{"compound": "KTlS", "space_group": "P3m1", "system": "on the lattice of RbTlS", "method": "r2SCAN0", "calculated band gap [eV]": 3.04}
{"compound": "Ba6Se3TeS2", "space_group": "C2/m", "method": "r2SCAN meta-GGA", "minimum distance from Se to its nearest neighbors [angstrom]": 3.299, "longest Se–X distance (X = first-shell neighbor) [angstrom]": 3.344}
{"compound": "FrRbKH3", "space_group": "C2/m", "method": "r2SCAN meta-GGA", "average nearest-neighbor distance around K (CN = 6) [angstrom]": 2.933, "average nearest-neighbor distance around Rb (CN = 6) [angstrom]": 2.991}
{"compound": "lead zinc iodide (Pb2ZnI6)", "space_group": "P-31m", "method": "rVV10", "formation enthalpy [eV atom⁻¹]": -0.91}
{"compound": "Sc4PAsBi2", "space_group": "P2/m", "system": "at 1.5 GPa", "method": "DFT-LDA", "average volume per atom [Å3/atom]": 21.3}
{"compound": "SiGe3N4O2", "space_group": "P1", "method": "HSE06 hybrid DFT", "calculated band gap [eV]": 4.68}
{"compound": "NiAs-type VS", "space_group": "P63/mmc", "method": "HSE06 hybrid DFT", "density of states within about 0.2 eV of the Fermi energy [states/eV per atom]": 0.597, "mean carrier speed at the Fermi energy [10⁵ m/s]": 4.477}
{"compound": "Al8As7Sb", "space_group": "P-4m2", "method": "PET-OMat-S+D3(BJ) (machine-learned potential)", "elastic constant C44 [GPa]": 50.16, "ν_VRH": 0.272, "Vickers hardness predicted by an empirical model [GPa]": 5.720, "v_L (polycrystal) [km s⁻¹]": 5.641, "polycrystalline shear wave velocity [km s⁻¹]": 3.155, "Debye temperature derived from elastic moduli [K]": 365.0}
{"compound": "AgCuZn2", "space_group": "Pmmn", "method": "HSE06 hybrid DFT", "remark": "doubtful: it relaxed to a cell whose proportions differ from the given one's by over 8%", "density of states within about 0.4 eV of the Fermi energy [states/eV per atom]": 0.216, "frequency of the highest optical mode at Γ in the computed cell [1/cm]": 194.6}
{"compound": "SrBiAgSe3", "space_group": "Cmcm", "method": "MACE-MPA-0 (machine-learned potential)", "formation enthalpy [eV atom⁻¹]": -0.84}
{"compound": "TaGeP", "space_group": "P4/nmm", "method": "HISS", "density of states within about 0.2 eV of the Fermi energy [states/eV per atom]": 0.118}
{"compound": "NbS2F2", "space_group": "P-1", "system": "under 1 GPa pressure", "method": "TASK", "calculated smallest direct gap [eV]": 2.064}